Computed values

HSE06-D3(BJ) on r²SCAN+rVV10 geometries gives a bilayer of H-MoSTe (S-Mo-Te from the bottom) in AbA AcA stacking (stacking sequence read from the bottom up, capital letters denote anions) (remark: not checked against measurements; rough, as the gap is nearly or fully closed; sensitive to the layer spacing, which this method didn't relax) a total energy minus that of the AbA BaB stacking sequence of 143.85 meV per unit cell.